First-principles data

The three-layer twin on (111) in ZnSe [F$\bar{4}$3m] (both interfaces combined, period 59 Å) was studied in HSE06 on r2SCAN geometries (remark: not checked against measurements; a shift away from the gap comes only from the repetition), where its calculated BGN equals -0.003 eV, its VBM shift relative to the perfect crystal equals 0.005 eV and its ΔE$_{c}$ relative to the perfect crystal (positive = higher in energy) equals 0.007 eV.
Within TASK on r2SCAN geometries, the (110) antiphase boundary in InP [F$\bar{4}$3m] (periodic faults 30 Å apart, after lateral sliding from ideal registry, at +3% strain along the plane normal, accounting for work done against the constant tensile load) (remark: not checked against measurements) is found to have a calculated BGN of 0.474 eV, a VBM shift relative to the perfect crystal of 0.407 eV and a ΔE$_{c}$ relative to the perfect crystal (positive = higher in energy) of -0.067 eV.